DFT results

WZ AlAs by WC => bulk modulus 73 GPa; vs experiment: AlAs (zincblende, F-43m): bulk modulus = 77 GPa
Th2InH4 (I4/mcm) by DFT-r2SCAN => bulk modulus 99 GPa
CsLaCl4 (R-3m) by DFT-PBEsol => bulk modulus 24 GPa
Ca3Au3SbPAs (P-6) by MACE-MPA-0 (machine-learned potential) => bulk modulus 61 GPa
Rb2WCl6 (Fm-3m) by DFT-PBE => bulk modulus 10 GPa
Al3PAs2 (P3m1) by r²SCAN+rVV10 => bulk modulus 82 GPa
rock-salt BaO by PBE+D3 => bulk modulus 71 GPa; vs experiment: bulk modulus = 74.06 GPa (298 K, isothermal)
MgCdZn2Te4 (Pm) by PET-OMAD-S (machine-learned potential) => bulk modulus 42 GPa
Ta (Im-3m) by DFT-PBEsol => bulk modulus 208 GPa; vs experiment: bulk modulus = 200 GPa (298 K, isothermal)
cubic perovskite CsCdCl3 by PET-OMat-S (machine-learned potential) => bulk modulus 29 GPa
ordered Mg0.5Hg0.5Se (P3m1) by PET-OMat-S (machine-learned potential) => bulk modulus 43 GPa
Al3As2Sb (Imm2) by PET-OMAD-S (machine-learned potential) => bulk modulus 61 GPa
ordered Cd0.5Zn0.5Se (P3m1) by PBEsol+D3 => bulk modulus 63 GPa
cubic GeTe by PET-OMat-S (machine-learned potential) => bulk modulus 36 GPa; vs experiment: GeTe (R3m): bulk modulus = 49.9 GPa
spinel CdIn2O4, same cell size and shape as ZnIn2O4 by DFT-PBE => bulk modulus 190 GPa
ordered Cd0.5Hg0.5Te (P3m1) by PET-OMat-S+D3(BJ) (machine-learned potential) => bulk modulus 40 GPa